DFT results

Calculations on AsTe (Fm3̄m, #225) with PET-MAD, in a cluster expansion on structures that the potential relaxed and DFT didn't (remark: from a poor fit and not scaled to DFT) yield a share of antisites at 1000 K by a learned potential's cluster expansion, scaled to DFT of 50 % and an ordering energy by a learned potential's cluster expansion, scaled to DFT of -9 meV per atom.